Computed values

Q: What does LAK + Boltzmann transport with a constant mean free path give for SrAg5 (P6/mmm) (r2SCAN structure) (remark: not checked against measurements)?
A: The transverse orbital magnetoresistance Δρ/ρ (averaged over three axes, with field times mean free path at 100 T nm) is 4.4 %, the transverse orbital magnetoresistance Δρ/ρ (averaged over three axes, with field times mean free path at 1000 T nm) is 67 %, the longitudinal orbital magnetoresistance Δρ/ρ (averaged over three axes, with field times mean free path at 100 T nm) is 2.3 % and the longitudinal orbital magnetoresistance Δρ/ρ (averaged over three axes, with field times mean free path at 1000 T nm) is 27 %.

Q: What does r²SCAN with spin–orbit coupling + Boltzmann transport with a constant mean free path give for LuPd2Ge (Pnma) (r2SCAN-optimized geometry, lattice parameters a > b > c) (remark: not checked against measurements)?
A: The transverse orbital magnetoresistance Δρ/ρ (averaged over three axes, with field times mean free path at 100 T nm) is 4.0 %, the transverse orbital magnetoresistance Δρ/ρ (averaged over three axes, with field times mean free path at 1000 T nm) is 82 %, the longitudinal orbital magnetoresistance Δρ/ρ (averaged over three axes, with field times mean free path at 100 T nm) is 1.2 % and the longitudinal orbital magnetoresistance Δρ/ρ (averaged over three axes, with field times mean free path at 1000 T nm) is 17 %.

Task: estimate the r²SCAN + Boltzmann transport with a constant mean free path result for YCuSi (P63/mmc) (r2SCAN structure) (remark: not checked against measurements).
Answer: transverse orbital magnetoresistance Δρ/ρ (averaged over three axes, with field times mean free path at 100 T nm) 2.0 %, transverse orbital magnetoresistance Δρ/ρ (averaged over three axes, with field times mean free path at 1000 T nm) 66 %, longitudinal orbital magnetoresistance Δρ/ρ (averaged over three axes, with field times mean free path at 100 T nm) 0.29 % and longitudinal orbital magnetoresistance Δρ/ρ (averaged over three axes, with field times mean free path at 1000 T nm) 5.3 %

Q: What does LAK + Boltzmann transport with a constant mean free path give for KPb2 (P6_3/mmc) (cell and coordinates from the r²SCAN meta-GGA) (remark: not checked against measurements)?
A: The transverse orbital magnetoresistance Δρ/ρ (averaged over three axes, with field times mean free path at 100 T nm) is 2.4 %, the transverse orbital magnetoresistance Δρ/ρ (averaged over three axes, with field times mean free path at 1000 T nm) is 58 %, the longitudinal orbital magnetoresistance Δρ/ρ (averaged over three axes, with field times mean free path at 100 T nm) is 0.72 % and the longitudinal orbital magnetoresistance Δρ/ρ (averaged over three axes, with field times mean free path at 1000 T nm) is 14 %.

Task: estimate the PBEsol + Boltzmann transport with a constant mean free path result for YRu2P2 (I4/mmm) (cell and coordinates from the r²SCAN meta-GGA) (remark: not checked against measurements).
Answer: transverse orbital magnetoresistance Δρ/ρ (averaged over three axes, with field times mean free path at 100 T nm) 0.93 %, transverse orbital magnetoresistance Δρ/ρ (averaged over three axes, with field times mean free path at 1000 T nm) 19 %, longitudinal orbital magnetoresistance Δρ/ρ (averaged over three axes, with field times mean free path at 100 T nm) 0.52 % and longitudinal orbital magnetoresistance Δρ/ρ (averaged over three axes, with field times mean free path at 1000 T nm) 10 %

Q: What does HSE06 + Boltzmann transport with a constant mean free path give for LiCa2Ge3 (Pnnm) (r2SCAN-optimized geometry with lattice parameters c < a < b) (remark: not checked against measurements)?
A: The transverse orbital magnetoresistance Δρ/ρ (averaged over three axes, with field times mean free path at 100 T nm) is 1.1 %, the transverse orbital magnetoresistance Δρ/ρ (averaged over three axes, with field times mean free path at 1000 T nm) is 57 %, the longitudinal orbital magnetoresistance Δρ/ρ (averaged over three axes, with field times mean free path at 100 T nm) is 0.53 % and the longitudinal orbital magnetoresistance Δρ/ρ (averaged over three axes, with field times mean free path at 1000 T nm) is 17 %.

Q: What does r²SCAN with spin–orbit coupling + Boltzmann transport with a constant mean free path give for cubic CsHgCl3 (Pm-3m) (r2SCAN structure) (remark: not checked against measurements; without dispersion, so weakly bound layers or chains may lie too far apart; its Fermi surface is small, so slight doping could change this greatly; it has a gap, or nearly one, in some functional, so may be no metal)?
A: The transverse orbital magnetoresistance Δρ/ρ (averaged over three axes, with field times mean free path at 100 T nm) is 4.6 %, the transverse orbital magnetoresistance Δρ/ρ (averaged over three axes, with field times mean free path at 1000 T nm) is 110 %, the longitudinal orbital magnetoresistance Δρ/ρ (averaged over three axes, with field times mean free path at 100 T nm) is 0.15 % and the longitudinal orbital magnetoresistance Δρ/ρ (averaged over three axes, with field times mean free path at 1000 T nm) is 0.67 %.

Task: estimate the r²SCAN with spin–orbit coupling + Boltzmann transport with a constant mean free path result for LiGe (I41/a) (r2SCAN structure) (remark: not checked against measurements; its Fermi surface is small, so slight doping could change this greatly).
Answer: transverse orbital magnetoresistance Δρ/ρ (averaged over three axes, with field times mean free path at 100 T nm) 3.3 %, transverse orbital magnetoresistance Δρ/ρ (averaged over three axes, with field times mean free path at 1000 T nm) 160 %, longitudinal orbital magnetoresistance Δρ/ρ (averaged over three axes, with field times mean free path at 100 T nm) 1.2 % and longitudinal orbital magnetoresistance Δρ/ρ (averaged over three axes, with field times mean free path at 1000 T nm) 21 %

Task: estimate the HSE06 + Boltzmann transport with a constant mean free path result for V3Ga2N (P4_132) (cell and coordinates from the r²SCAN meta-GGA) (remark: not checked against measurements; a lower, magnetic state may exist).
Answer: transverse orbital magnetoresistance Δρ/ρ (averaged over three axes, with field times mean free path at 100 T nm) 6.0 %, transverse orbital magnetoresistance Δρ/ρ (averaged over three axes, with field times mean free path at 1000 T nm) 130 %, longitudinal orbital magnetoresistance Δρ/ρ (averaged over three axes, with field times mean free path at 100 T nm) 2.1 % and longitudinal orbital magnetoresistance Δρ/ρ (averaged over three axes, with field times mean free path at 1000 T nm) 26 %

Q: What does r²SCAN with spin–orbit coupling + Boltzmann transport with a constant mean free path give for KIn4 (I4/mmm) (cell and coordinates from the r²SCAN meta-GGA) (remark: not checked against measurements)?
A: The transverse orbital magnetoresistance Δρ/ρ (averaged over three axes, with field times mean free path at 100 T nm) is 3.1 %, the transverse orbital magnetoresistance Δρ/ρ (averaged over three axes, with field times mean free path at 1000 T nm) is 80 %, the longitudinal orbital magnetoresistance Δρ/ρ (averaged over three axes, with field times mean free path at 100 T nm) is 1.2 % and the longitudinal orbital magnetoresistance Δρ/ρ (averaged over three axes, with field times mean free path at 1000 T nm) is 18 %.

Q: What does HSE06 + Boltzmann transport with a constant mean free path give for Pd2Sn (Pnma) (r2SCAN structure, axes b < a < c) (remark: not checked against measurements)?
A: The transverse orbital magnetoresistance Δρ/ρ (averaged over three axes, with field times mean free path at 100 T nm) is 2.0 %, the transverse orbital magnetoresistance Δρ/ρ (averaged over three axes, with field times mean free path at 1000 T nm) is 37 %, the longitudinal orbital magnetoresistance Δρ/ρ (averaged over three axes, with field times mean free path at 100 T nm) is 1.5 % and the longitudinal orbital magnetoresistance Δρ/ρ (averaged over three axes, with field times mean free path at 1000 T nm) is 25 %.

Task: estimate the HSE06 + Boltzmann transport with a constant mean free path result for NiTe (R-3m) (cell and coordinates from the r²SCAN meta-GGA) (remark: not checked against measurements; without dispersion, so weakly bound layers or chains may lie too far apart).
Answer: transverse orbital magnetoresistance Δρ/ρ (averaged over three axes, with field times mean free path at 100 T nm) 0.59 %, transverse orbital magnetoresistance Δρ/ρ (averaged over three axes, with field times mean free path at 1000 T nm) 19 %, longitudinal orbital magnetoresistance Δρ/ρ (averaged over three axes, with field times mean free path at 100 T nm) 0.27 % and longitudinal orbital magnetoresistance Δρ/ρ (averaged over three axes, with field times mean free path at 1000 T nm) 8.7 %

Task: estimate the r²SCAN + Boltzmann transport with a constant mean free path result for SrPdSn3 (I4mm) (cell and coordinates from the r²SCAN meta-GGA) (remark: not checked against measurements).
Answer: transverse orbital magnetoresistance Δρ/ρ (averaged over three axes, with field times mean free path at 100 T nm) 2.7 %, transverse orbital magnetoresistance Δρ/ρ (averaged over three axes, with field times mean free path at 1000 T nm) 59 %, longitudinal orbital magnetoresistance Δρ/ρ (averaged over three axes, with field times mean free path at 100 T nm) 1.6 % and longitudinal orbital magnetoresistance Δρ/ρ (averaged over three axes, with field times mean free path at 1000 T nm) 23 %

Task: estimate the r²SCAN + Boltzmann transport with a constant mean free path result for Cu2As (P4/nmm) (cell and coordinates from the r²SCAN meta-GGA) (remark: not checked against measurements).
Answer: transverse orbital magnetoresistance Δρ/ρ (averaged over three axes, with field times mean free path at 100 T nm) 1.0 %, transverse orbital magnetoresistance Δρ/ρ (averaged over three axes, with field times mean free path at 1000 T nm) 31 %, longitudinal orbital magnetoresistance Δρ/ρ (averaged over three axes, with field times mean free path at 100 T nm) 0.47 % and longitudinal orbital magnetoresistance Δρ/ρ (averaged over three axes, with field times mean free path at 1000 T nm) 13 %

Task: estimate the r²SCAN with spin–orbit coupling + Boltzmann transport with a constant mean free path result for CaRu2P2 (I4/mmm) (cell and coordinates from the r²SCAN meta-GGA) (remark: not checked against measurements).
Answer: transverse orbital magnetoresistance Δρ/ρ (averaged over three axes, with field times mean free path at 100 T nm) 0.35 %, transverse orbital magnetoresistance Δρ/ρ (averaged over three axes, with field times mean free path at 1000 T nm) 14 %, longitudinal orbital magnetoresistance Δρ/ρ (averaged over three axes, with field times mean free path at 100 T nm) 0.13 % and longitudinal orbital magnetoresistance Δρ/ρ (averaged over three axes, with field times mean free path at 1000 T nm) 5.6 %

Q: What does PBEsol + Boltzmann transport with a constant mean free path give for L12 Ni3Ge (cell and coordinates from the r²SCAN meta-GGA) (remark: not checked against measurements)?
A: The transverse orbital magnetoresistance Δρ/ρ (averaged over three axes, with field times mean free path at 100 T nm) is 0.85 %, the transverse orbital magnetoresistance Δρ/ρ (averaged over three axes, with field times mean free path at 1000 T nm) is 35 %, the longitudinal orbital magnetoresistance Δρ/ρ (averaged over three axes, with field times mean free path at 100 T nm) is 0.12 % and the longitudinal orbital magnetoresistance Δρ/ρ (averaged over three axes, with field times mean free path at 1000 T nm) is 2.3 %.

Task: estimate the LAK + Boltzmann transport with a constant mean free path result for Nb4V2Si5 (Ibam) (r2SCAN-optimized geometry with lattice parameters c < a < b) (remark: not checked against measurements).
Answer: transverse orbital magnetoresistance Δρ/ρ (averaged over three axes, with field times mean free path at 100 T nm) 5.5 %, transverse orbital magnetoresistance Δρ/ρ (averaged over three axes, with field times mean free path at 1000 T nm) 100 %, longitudinal orbital magnetoresistance Δρ/ρ (averaged over three axes, with field times mean free path at 100 T nm) 2.6 % and longitudinal orbital magnetoresistance Δρ/ρ (averaged over three axes, with field times mean free path at 1000 T nm) 30 %

Task: estimate the r²SCAN with spin–orbit coupling + Boltzmann transport with a constant mean free path result for C11b WSi2 (cell and coordinates from the r²SCAN meta-GGA) (remark: not checked against measurements).
Answer: transverse orbital magnetoresistance Δρ/ρ (averaged over three axes, with field times mean free path at 100 T nm) 0.42 %, transverse orbital magnetoresistance Δρ/ρ (averaged over three axes, with field times mean free path at 1000 T nm) 27 %, longitudinal orbital magnetoresistance Δρ/ρ (averaged over three axes, with field times mean free path at 100 T nm) 0.014 % and longitudinal orbital magnetoresistance Δρ/ρ (averaged over three axes, with field times mean free path at 1000 T nm) 0.57 %

Task: estimate the LAK + Boltzmann transport with a constant mean free path result for rutile PtO2 (cell and coordinates from the r²SCAN meta-GGA) (remark: not checked against measurements; it has a gap, or nearly one, in some functional, so may be no metal; the lattice has imaginary phonons at 295 K in one or more functionals).
Answer: transverse orbital magnetoresistance Δρ/ρ (averaged over three axes, with field times mean free path at 100 T nm) 1.2 %, transverse orbital magnetoresistance Δρ/ρ (averaged over three axes, with field times mean free path at 1000 T nm) 61 %, longitudinal orbital magnetoresistance Δρ/ρ (averaged over three axes, with field times mean free path at 100 T nm) 0.67 % and longitudinal orbital magnetoresistance Δρ/ρ (averaged over three axes, with field times mean free path at 1000 T nm) 21 %

Task: estimate the HSE06 + Boltzmann transport with a constant mean free path result for epsilon-AuSn2 (crystal structure from r²SCAN, cell edges a, b, c in order of increasing length) (remark: not checked against measurements).
Answer: transverse orbital magnetoresistance Δρ/ρ (averaged over three axes, with field times mean free path at 100 T nm) 7.0 %, transverse orbital magnetoresistance Δρ/ρ (averaged over three axes, with field times mean free path at 1000 T nm) 130 %, longitudinal orbital magnetoresistance Δρ/ρ (averaged over three axes, with field times mean free path at 100 T nm) 3.0 % and longitudinal orbital magnetoresistance Δρ/ρ (averaged over three axes, with field times mean free path at 1000 T nm) 35 %

Q: What does LAK + Boltzmann transport with a constant mean free path give for C11b MoGe2 (cell and coordinates from the r²SCAN meta-GGA) (remark: not checked against measurements)?
A: The transverse orbital magnetoresistance Δρ/ρ (averaged over three axes, with field times mean free path at 100 T nm) is 0.54 %, the transverse orbital magnetoresistance Δρ/ρ (averaged over three axes, with field times mean free path at 1000 T nm) is 34 %, the longitudinal orbital magnetoresistance Δρ/ρ (averaged over three axes, with field times mean free path at 100 T nm) is 0.010 % and the longitudinal orbital magnetoresistance Δρ/ρ (averaged over three axes, with field times mean free path at 1000 T nm) is 0.25 %.

Task: estimate the LAK + Boltzmann transport with a constant mean free path result for FeB-type YNi (crystal structure from r²SCAN, cell edges b, c, a in order of increasing length) (remark: not checked against measurements).
Answer: transverse orbital magnetoresistance Δρ/ρ (averaged over three axes, with field times mean free path at 100 T nm) 1.0 %, transverse orbital magnetoresistance Δρ/ρ (averaged over three axes, with field times mean free path at 1000 T nm) 35 %, longitudinal orbital magnetoresistance Δρ/ρ (averaged over three axes, with field times mean free path at 100 T nm) 0.69 % and longitudinal orbital magnetoresistance Δρ/ρ (averaged over three axes, with field times mean free path at 1000 T nm) 18 %

Q: What does LAK + Boltzmann transport with a constant mean free path give for ZrCuSi2 (P4/nmm) (cell and coordinates from the r²SCAN meta-GGA) (remark: not checked against measurements)?
A: The transverse orbital magnetoresistance Δρ/ρ (averaged over three axes, with field times mean free path at 100 T nm) is 2.2 %, the transverse orbital magnetoresistance Δρ/ρ (averaged over three axes, with field times mean free path at 1000 T nm) is 51 %, the longitudinal orbital magnetoresistance Δρ/ρ (averaged over three axes, with field times mean free path at 100 T nm) is 1.2 % and the longitudinal orbital magnetoresistance Δρ/ρ (averaged over three axes, with field times mean free path at 1000 T nm) is 18 %.

Task: estimate the HSE06 + Boltzmann transport with a constant mean free path result for Ca2Ag7 (Cmcm) (r²SCAN geometry, b < a < c setting) (remark: not checked against measurements).
Answer: transverse orbital magnetoresistance Δρ/ρ (averaged over three axes, with field times mean free path at 100 T nm) 6.8 %, transverse orbital magnetoresistance Δρ/ρ (averaged over three axes, with field times mean free path at 1000 T nm) 100 %, longitudinal orbital magnetoresistance Δρ/ρ (averaged over three axes, with field times mean free path at 100 T nm) 3.2 % and longitudinal orbital magnetoresistance Δρ/ρ (averaged over three axes, with field times mean free path at 1000 T nm) 39 %

Q: What does r²SCAN with spin–orbit coupling + Boltzmann transport with a constant mean free path give for CuSe2 (Pa-3) (cell and coordinates from the r²SCAN meta-GGA) (remark: not checked against measurements)?
A: The transverse orbital magnetoresistance Δρ/ρ (averaged over three axes, with field times mean free path at 100 T nm) is 0.81 %, the transverse orbital magnetoresistance Δρ/ρ (averaged over three axes, with field times mean free path at 1000 T nm) is 25 %, the longitudinal orbital magnetoresistance Δρ/ρ (averaged over three axes, with field times mean free path at 100 T nm) is 0.27 % and the longitudinal orbital magnetoresistance Δρ/ρ (averaged over three axes, with field times mean free path at 1000 T nm) is 4.6 %.

Task: estimate the r²SCAN + Boltzmann transport with a constant mean free path result for MnP-type IrSi (r²SCAN geometry, b < a < c setting) (remark: not checked against measurements; the lattice has imaginary phonons at 295 K in one or more functionals).
Answer: transverse orbital magnetoresistance Δρ/ρ (averaged over three axes, with field times mean free path at 100 T nm) 0.97 %, transverse orbital magnetoresistance Δρ/ρ (averaged over three axes, with field times mean free path at 1000 T nm) 29 %, longitudinal orbital magnetoresistance Δρ/ρ (averaged over three axes, with field times mean free path at 100 T nm) 0.29 % and longitudinal orbital magnetoresistance Δρ/ρ (averaged over three axes, with field times mean free path at 1000 T nm) 9.0 %

Task: estimate the r²SCAN + Boltzmann transport with a constant mean free path result for Nb3Si (I-4) (cell and coordinates from the r²SCAN meta-GGA) (remark: not checked against measurements).
Answer: transverse orbital magnetoresistance Δρ/ρ (averaged over three axes, with field times mean free path at 100 T nm) 4.1 %, transverse orbital magnetoresistance Δρ/ρ (averaged over three axes, with field times mean free path at 1000 T nm) 85 %, longitudinal orbital magnetoresistance Δρ/ρ (averaged over three axes, with field times mean free path at 100 T nm) 1.6 % and longitudinal orbital magnetoresistance Δρ/ρ (averaged over three axes, with field times mean free path at 1000 T nm) 26 %

Task: estimate the r²SCAN + Boltzmann transport with a constant mean free path result for Pd3Bi2S2 (I2_13) (cell and coordinates from the r²SCAN meta-GGA) (remark: not checked against measurements).
Answer: transverse orbital magnetoresistance Δρ/ρ (averaged over three axes, with field times mean free path at 100 T nm) 0.93 %, transverse orbital magnetoresistance Δρ/ρ (averaged over three axes, with field times mean free path at 1000 T nm) 41 %, longitudinal orbital magnetoresistance Δρ/ρ (averaged over three axes, with field times mean free path at 100 T nm) 0.52 % and longitudinal orbital magnetoresistance Δρ/ρ (averaged over three axes, with field times mean free path at 1000 T nm) 19 %

Q: What does PBEsol + Boltzmann transport with a constant mean free path give for cubic Laves phase SrPt2 (cell and coordinates from the r²SCAN meta-GGA) (remark: not checked against measurements)?
A: The transverse orbital magnetoresistance Δρ/ρ (averaged over three axes, with field times mean free path at 100 T nm) is 1.7 %, the transverse orbital magnetoresistance Δρ/ρ (averaged over three axes, with field times mean free path at 1000 T nm) is 51 %, the longitudinal orbital magnetoresistance Δρ/ρ (averaged over three axes, with field times mean free path at 100 T nm) is 0.89 % and the longitudinal orbital magnetoresistance Δρ/ρ (averaged over three axes, with field times mean free path at 1000 T nm) is 18 %.

Task: estimate the r²SCAN + Boltzmann transport with a constant mean free path result for Pd7P3 (R-3) (r2SCAN structure) (remark: not checked against measurements).
Answer: transverse orbital magnetoresistance Δρ/ρ (averaged over three axes, with field times mean free path at 100 T nm) 3.3 %, transverse orbital magnetoresistance Δρ/ρ (averaged over three axes, with field times mean free path at 1000 T nm) 71 %, longitudinal orbital magnetoresistance Δρ/ρ (averaged over three axes, with field times mean free path at 100 T nm) 2.0 % and longitudinal orbital magnetoresistance Δρ/ρ (averaged over three axes, with field times mean free path at 1000 T nm) 33 %

Q: What does LAK + Boltzmann transport with a constant mean free path give for LuPd2Si (Pnma) (r2SCAN-optimized geometry, lattice parameters a > b > c) (remark: not checked against measurements)?
A: The transverse orbital magnetoresistance Δρ/ρ (averaged over three axes, with field times mean free path at 100 T nm) is 2.6 %, the transverse orbital magnetoresistance Δρ/ρ (averaged over three axes, with field times mean free path at 1000 T nm) is 62 %, the longitudinal orbital magnetoresistance Δρ/ρ (averaged over three axes, with field times mean free path at 100 T nm) is 1.5 % and the longitudinal orbital magnetoresistance Δρ/ρ (averaged over three axes, with field times mean free path at 1000 T nm) is 24 %.

Task: estimate the LAK + Boltzmann transport with a constant mean free path result for L12 Pt3Al (cell and coordinates from the r²SCAN meta-GGA) (remark: not checked against measurements; the lattice has imaginary phonons at 295 K in one or more functionals).
Answer: transverse orbital magnetoresistance Δρ/ρ (averaged over three axes, with field times mean free path at 100 T nm) 0.69 %, transverse orbital magnetoresistance Δρ/ρ (averaged over three axes, with field times mean free path at 1000 T nm) 31 %, longitudinal orbital magnetoresistance Δρ/ρ (averaged over three axes, with field times mean free path at 100 T nm) 0.51 % and longitudinal orbital magnetoresistance Δρ/ρ (averaged over three axes, with field times mean free path at 1000 T nm) 23 %